{"compound": "ScAlN₂", "space_group": "Cm", "system": "(010) surface plane, 10.1 Å thick film", "method": "DFT (r2SCAN)", "computed lowest direct bandgap [eV]": 2.888}
{"compound": "GaAlN₂", "space_group": "P3m1", "method": "DFT-LDA", "computed lowest direct bandgap [eV]": 2.775}